DFT results

Crystal; Symmetry; Case; Method; Remark; Surface energy [J m-2]
CdZnSb4; P41; (104) surface; r2SCAN; may be polar; 0.4
(103)-oriented TaMo3 surface; Immm; -; r2SCAN; -; 3.3
(210)-oriented RuBe3 surface; Pmma; -; r2SCAN; -; 2.7
Ba2SrPd2; R-3; (02-21) surface; r2SCAN; perhaps lowered by a distortion; 0.5
(110)-oriented TiMoRu2 surface; Fm-3m; -; PBEsol; -; 2.2
bismuth sulfide (Bi2S3); P6_3mc; (10-10) surface plane; r²SCAN+rVV10; -; 0.5
LiTaI6; R-3; (01-12) surface; r²SCAN+rVV10; -; 0.2
(100)-oriented Sc4SbSeBr4 surface; P2/c; -; r2SCAN; -; 0.0
(103)-oriented Be6SnTe8 surface; P-42m; -; r²SCAN+rVV10; may be polar; 0.6
(001)-oriented Tl2Au4S3 surface; Pmmn; -; r2SCAN; -; 0.3
(010)-oriented NaSrI2Br surface; Pnma; -; r2SCAN; may be polar; 0.4
(111)-oriented Hf3CN surface; C2/m; -; r2SCAN; -; 2.6
W2Si3As3SeS3; P-6; (11-25) surface; r²SCAN+D4; may be polar; 1.0
LuRh2In; Fm-3m; (110) surface; r2SCAN; -; 1.5
(210)-oriented PtSn2O6 surface; P4_2/mnm; -; r2SCAN; may be polar; 1.7
(10-14)-oriented Dy3Er3Pb2B2 surface; R-3m; -; r2SCAN; -; 1.3